DFT results

Crystal & System & Functional & Remark & Work function Φ of the adsorbate/substrate system [eV] \\
\hline
Ir(111) with a quarter monolayer of O adsorbed at fcc hollows in a (2×2) pattern & intact adsorbed ZrCp(NMe2)3, surface coverage 0.98 nm⁻² & r2SCAN on r2SCAN+rVV10 geometries & - & 4.15 \\
Ru(0001) slab with an ordered (2×2) overlayer of O adatoms in threefold hcp positions (¼ monolayer) & reacted GaEt3 (split into C4H10Ga (on Ru) and C2H5 (on Ru)), surface coverage 0.99 nm⁻² & r2SCAN on r2SCAN+rVV10 geometries & other products may be lower & 4.40 \\
clean (110) surface of molybdenum & reacted HBr (split into Br (on Mo) and H (on Mo)), surface coverage 0.89 nm⁻² & r2SCAN on r2SCAN+rVV10 geometries & other products may be lower & 4.51 \\
bare RuAl(110) & reacted trisilylamine (split into H4NSi3 (on Al and Ru) and 5 × H (on Ru)), coverage 1.00 per nm² & r2SCAN on r2SCAN+rVV10 geometries & other products may be lower & 5.09 \\
bare Cu(111) & intact adsorbed NF2, coverage 1.14 per nm² & r2SCAN on r2SCAN+rVV10 geometries & - & 5.22 \\
O/TiN(111) (1 ML in bulk-continuation N sites, 1/3 of the O present as OH) & adsorbed product of the step O-H* + MoO2Cl2 → O-MoO2Cl* + HCl, surface coverage 1.08 nm⁻² & r2SCAN on r2SCAN+rVV10 geometries & an idealized termination; the product may have lower forms & 4.73 \\
bare Rh(111) & intact adsorbed BMe3, coverage 1.01 per nm² & r2SCAN on r2SCAN+rVV10 geometries & - & 4.33 \\